Simulation summary

1. amorphous SiO2 with 4.1 F per nm², intact adsorbed HfCl4, coverage 0.69 per nm²: r2SCAN on r2SCAN+rVV10 geometries (remark: one small patch, and a learned potential made the glass; the surface is metastable, as it has a lower form) vacuum-level shift upon adsorption (vs. the adsorbate-free surface) 0.07 eV